Formula  Space group  Case  Functional  Density of states within about 0.2 eV of the Fermi level [states/eV per atom]  Mean in-plane stress, positive in tension [GPa]
Ba1 Ca4 Cd1  P4/mmm, tetragonal  (001) biaxial strain, ε = -3%  DFT-r2SCAN  1.210  -0.488